First-principles data

When a (10-10)-oriented film of LaRhGa (roughly 12 angstroms thick, using the ordered phase's crystallographic axes, outermost lanthanum atoms replaced by yttrium) is calculated with DFT-HSE06, the calculated band gap is 0.00 eV.
We ran DFT-r2SCAN on CrMnRuAs in F-43m, cubic and found that its net moment is 1.99 μB/atom.
When Y4AuCu2Zn in R-3m, rhombohedral is calculated with DFT-r2SCAN, the density of states within about 0.2 eV of the Fermi level is 0.600 states/eV per atom.
When Cd substituting for Hg in Ag2HgGeSe2Te2 in C2 (1 in 4) is calculated with DFT-r2SCAN, the substitution energy is -0.80 eV.
We ran DFT-HSE06 on MgCN2 in Pnma, orthorhombic and found that its calculated band gap is 5.78 eV.
When Cu_Rh in Ti5Rh3 in Im-3m, cubic (1 of 12 replaced) is calculated with DFT-HSE06, the substitution energy is 1.97 eV.
We ran MACE-MPA-0 (machine-learned potential) on Sn substituting for In (site 4 of 6) in In6GaPAs6 in Imm2 (1 in 12) and found that its substitution energy is 0.82 eV.
When a neutral K vacancy in K3WS4 in I-43m (32-atom cell, from the pure elements) is calculated with DFT-HSE06 (remark: doubtful: it includes the strain energy of another functional's geometry), the defect formation energy is 0.73 eV.
When a sheet of BiSeBr in P63mc (2 layers) is calculated with r²SCAN-L (remark: doubtful), the electron affinity is 5.08 eV.
We ran DFT-r2SCAN on neutral Pd_i in PtPdTeSe3 in Pc, monoclinic (cell size N_atoms = 24) and found that its density of states within about 0.4 eV of the Fermi level is 0.344 states/eV per atom.
When CmCl3 in P63/m is calculated with PBEsol+SOC, the calculated band gap is 2.08 eV.
We ran r²SCAN-L on Ir substituting for Pt (4-fold site) in Ca2Pt3PdAl4 in P-4m2 (1 in 12) and found that its density of states within about 0.4 eV of the Fermi level is 0.490 states/eV per atom.
When neutral v_B (site 7 of 8) in Fe5Co3B8 in Pm, monoclinic (cell size N_atoms = 32) is calculated with DFT-r2SCAN, the density of states within about 0.4 eV of the Fermi level is 0.556 states/eV per atom, the spin polarisation near the Fermi level is -44.40 %, the net spin moment of the cell is 15.63 μB and the largest spin moment on one atom is 2.067 μB.
When neutral v_Ag in Rb2AgBr3 in Pnma, orthorhombic (cell size N_atoms = 48) is calculated with PBE0 (remark: doubtful), the net spin moment of the cell is 1 μB.
When Mg3TiZn8 in P3m1 is calculated with optB88-vdW, the density of states within about 0.4 eV of the Fermi level is 0.534 states/eV per atom.
We ran DFT-HSE06 on Ga3Al2P4Sb(010) in Imm2, orthorhombic (film thickness 7.9 Å) and found that its calculated smallest direct gap is 1.569 eV.
We ran DFT-r2SCAN on neutral v_Se (site 1 of 6) in Cd7Se6Te in R3m, rhombohedral (cell size N_atoms = 42) and found that its mean outward shift of the defect site's first shell of neighbours is -0.324 Å and its largest shift of a host atom is 0.851 Å.
We ran DFT-PBEsol on a neutral Se vacancy in Pb3SnS2Se2 in Cmmm (32-atom cell, from the pure elements) and found that its defect formation energy is 2.01 eV.
When Cu3AgBr2Cl6 in Cm is calculated with r²SCAN+D3(BJ), the density is 4.024 g/cm³, the mean distance to the nearest neighbour is 2.320 Å, the lattice constant a is 13.39 Å, the lattice constant b is 6.784 Å, the lattice constant c is 6.958 Å and the β of the conventional cell is 118.8 °.
We ran DFT-HSE06 on Sr2CuOsO6 in I4/m, tetragonal (remark: doubtful) and found that its calculated band gap is 0.65 eV.
We ran optB88-vdW on Mg2NiAg in Fm-3m, cubic and found that its density of states within about 0.4 eV of the Fermi level is 0.418 states/eV per atom.
When neutral v_Hf (site 2 of 3) in Hf3Nb4C2N5 in Cm, monoclinic (cell size N_atoms = 42) is calculated with DFT-HSE06, the density of states within about 0.4 eV of the Fermi level is 0.241 states/eV per atom.
We ran DFT-PBEsol on a (100) film of NbNiAs (about 9 Å thick, with Sb for the outermost As) and found that its work function is 4.71 eV.
When Mg5PbNb2Ir8 in P4/mmm (far pair) is calculated with DFT-PBEsol (remark: doubtful: the average over energy may be far from the value at the Fermi level itself, and can even change the other way), the density of states within about 0.4 eV of the Fermi level is 0.410 states/eV per atom.